Calculated properties

According to DFT-LDA, α-PtO2 in P-3m1 (+1.2% biaxial strain in the (0001) plane) has a lowest optical phonon at the zone centre (negative if imaginary) of 512.8 cm⁻¹.
At the GW (G0W0 from PBE) level, silicon(IV) selenide in I-42d, #122 (fixed SiS2 cell) shows a calculated smallest direct gap of 2.141 eV.